Computed values

r2SCAN gives an O atom (bonded to 2 In and 1 Ga; 2.77 Å from the defect) at an O vacancy holding one H (charge +1; as H on metal; the missing O was bonded to 3 In and 1 Ga; nearest metals In at 2.2 Å, In at 2.3 Å, Zn at 2.8 Å, In at 2.8 Å and Ga at 3.3 Å) in amorphous In-Ga-Zn oxide (In:Ga:Zn = 4:1:1) (remark: not checked against measurements; a learned potential made the glass; without the cell's charged background, about 0.2 eV higher per unit of positive charge; with the core hole its sign may differ) a ΔE_B(O 1s, initial state) with respect to the pristine-film O average of -0.08 eV and a defect-induced initial-state shift in the O 1s binding energy of the same atom of 0.03 eV. r2SCAN predicts that an O atom (bonded to 1 In, 1 Ga and 1 Zn; 2.69 Å from the defect) at an O vacancy (charge 0; the missing O was bonded to 2 In and 1 Ga; nearest metals Ga at 1.8 Å, In at 1.8 Å, In at 2.7 Å, Ga at 2.9 Å and Zn at 3.3 Å) in a-InGaZnO4 (low density, 5.53 g/cc) (remark: not checked against measurements; a learned potential made the glass; with the core hole its sign may differ) has a ΔE_B(O 1s, initial state) with respect to the pristine-film O average of -0.60 eV and a defect-induced initial-state shift in the O 1s binding energy of the same atom of 0.06 eV. r2SCAN gives an O atom (bonded to 4 In; to 3 In without the defect; 3.57 Å from the defect) at an O vacancy holding two H (charge +2; as one H on metal and a hydroxyl; the missing O was bonded to 3 In and 1 Ga; nearest metals Ga at 1.8 Å, In at 2.3 Å, In at 2.3 Å, In at 2.3 Å and In at 3.5 Å) in amorphous 5:1:3 indium-gallium-zinc oxide (remark: not checked against measurements; a learned potential made the glass; without the cell's charged background, about 0.2 eV higher per unit of positive charge; with the core hole its sign may differ) a ΔE_B(O 1s, initial state) with respect to the pristine-film O average of 0.01 eV and a defect-induced initial-state shift in the O 1s binding energy of the same atom of 0.02 eV. r2SCAN gives an O atom (of a hydroxyl; neighbours Ga at 1.89 Å (which has 4 O), Ga at 1.95 Å (5 O); H at 0.974 Å; 0.97 Å from the defect) at interstitial H (charge -1; as a hydroxyl; nearest metals Ga at 2.5 Å, Ga at 2.5 Å, Ga at 2.6 Å, Ga at 2.7 Å and Ga at 2.7 Å) in am-Ga2O3 (remark: not checked against measurements; a learned potential made the glass; metals trap two of the electrons, and in HSE06 such forms are almost never as stable as charge +1; includes a lasting rearrangement of the glass; without the cell's charged background, about 0.2 eV higher per unit of positive charge; with the core hole its sign may differ) a ΔE_B(O 1s, initial state) with respect to the pristine-film O average of 1.30 eV and a defect-induced initial-state shift in the O 1s binding energy of the same atom of 1.02 eV. r2SCAN predicts that an O atom (bonded to 3 In and 1 Zn; 3.32 Å from the defect) at an O vacancy (charge +2; the missing O was bonded to 3 In; nearest metals In at 2.3 Å, In at 2.4 Å, In at 2.7 Å, Ga at 3.0 Å and Zn at 3.1 Å) in amorphous In-Ga-Zn oxide (In:Ga:Zn = 4:2:3) (remark: not checked against measurements; a learned potential made the glass; includes a lasting rearrangement of the glass; without the cell's charged background, about 0.2 eV higher per unit of positive charge; with the core hole its sign may differ) has a ΔE_B(O 1s, initial state) with respect to the pristine-film O average of 0.12 eV and a defect-induced initial-state shift in the O 1s binding energy of the same atom of 0.28 eV. r2SCAN predicts that an O atom (bonded to 1 In and 2 Zn; 3.00 Å from the defect) at interstitial H (charge -1; as H on metal; nearest metals Ga at 1.6 Å, Zn at 2.1 Å, In at 2.7 Å, Zn at 3.2 Å and Ga at 3.3 Å) in amorphous In-Ga-Zn oxide (In:Ga:Zn = 1:3:6) (remark: not checked against measurements; a learned potential made the glass; usually not the lowest form at this charge; includes a lasting rearrangement of the glass; without the cell's charged background, about 0.2 eV higher per unit of positive charge; with the core hole its sign may differ) has a ΔE_B(O 1s, initial state) with respect to the pristine-film O average of -0.75 eV and a defect-induced initial-state shift in the O 1s binding energy of the same atom of -0.31 eV. r2SCAN predicts that an O atom (bonded to 4 In; 3.46 Å from the defect) at interstitial H (charge +1; as a hydroxyl; nearest metals In at 2.6 Å, In at 2.6 Å, Ga at 2.8 Å, In at 2.8 Å and In at 3.2 Å) in amorphous In-Ga oxide (In:Ga = 3:1) (remark: not checked against measurements; a learned potential made the glass; includes a lasting rearrangement of the glass; without the cell's charged background, about 0.2 eV higher per unit of positive charge; with the core hole its sign may differ) has a ΔE_B(O 1s, initial state) with respect to the pristine-film O average of 0.10 eV and a defect-induced initial-state shift in the O 1s binding energy of the same atom of -0.16 eV. r2SCAN predicts that an O atom (bonded to 1 In and 3 Zn; 3.10 Å from the defect) at an O vacancy holding two H (charge +2; as one H on metal and a hydroxyl; the missing O was bonded to 2 In and 1 Ga; nearest metals Ga at 1.7 Å, In at 2.1 Å, Zn at 3.2 Å, In at 3.3 Å and Zn at 3.4 Å) in amorphous 5:1:6 indium-gallium-zinc oxide (remark: not checked against measurements; a learned potential made the glass; without the cell's charged background, about 0.2 eV higher per unit of positive charge; with the core hole its sign may differ) has a ΔE_B(O 1s, initial state) with respect to the pristine-film O average of -0.20 eV and a defect-induced initial-state shift in the O 1s binding energy of the same atom of -0.03 eV. r2SCAN gives an O atom (bonded to 1 In and 2 Ga; 2.68 Å from the defect) at an O vacancy (charge 0; the missing O was bonded to 3 In and 1 Ga; nearest metals In at 1.4 Å, Ga at 2.1 Å, In at 2.3 Å, In at 2.6 Å and Zn at 3.3 Å) in amorphous In-Ga-Zn oxide (In:Ga:Zn = 3:2:1) (remark: not checked against measurements; a learned potential made the glass; it may ionize in a larger cell; with the core hole its sign may differ) a ΔE_B(O 1s, initial state) with respect to the pristine-film O average of -0.31 eV and a defect-induced initial-state shift in the O 1s binding energy of the same atom of 0.29 eV. r2SCAN predicts that an O atom (neighbours Ga at 1.95 Å (which has 4 O), Zn at 2.05 Å (4 O), Ga at 2.14 Å (3 O), Ga at 2.19 Å (5 O); 2.92 Å from the defect) at an O vacancy (charge 0; the missing O was bonded to 2 Ga and 1 Zn; nearest metals Ga at 1.5 Å, Ga at 1.8 Å, Ga at 3.2 Å, Zn at 3.3 Å and Zn at 3.4 Å) in amorphous 1:1:2 indium-gallium-zinc oxide (remark: not checked against measurements; a learned potential made the glass; includes a lasting rearrangement of the glass; with the core hole its sign may differ) has a ΔE_B(O 1s, initial state) with respect to the pristine-film O average of 0.97 eV and a defect-induced initial-state shift in the O 1s binding energy of the same atom of 0.46 eV. r2SCAN predicts that an O atom (bonded to 3 Ga; 2.71 Å from the defect) at interstitial H (charge +1; as a hydroxyl; nearest metals Ga at 2.4 Å, Zn at 2.5 Å, Ga at 2.9 Å, In at 3.0 Å and In at 3.0 Å) in amorphous In-Ga-Zn oxide (In:Ga:Zn = 1:3:2) (remark: not checked against measurements; a learned potential made the glass; without the cell's charged background, about 0.2 eV higher per unit of positive charge; with the core hole its sign may differ) has a ΔE_B(O 1s, initial state) with respect to the pristine-film O average of 0.73 eV and a defect-induced initial-state shift in the O 1s binding energy of the same atom of 0.27 eV. r2SCAN gives an O atom (bonded to 2 In and 1 Ga; 2.81 Å from the defect) at interstitial H (charge +1; as a hydroxyl; nearest metals Ga at 2.4 Å, Ga at 2.5 Å, In at 2.5 Å, In at 2.6 Å and Ga at 3.1 Å) in amorphous indium gallium oxide with an atomic In:Ga ratio of 1:1 (remark: not checked against measurements; a learned potential made the glass; without the cell's charged background, about 0.2 eV higher per unit of positive charge; with the core hole its sign may differ) a ΔE_B(O 1s, initial state) with respect to the pristine-film O average of 0.00 eV and a defect-induced initial-state shift in the O 1s binding energy of the same atom of 0.22 eV.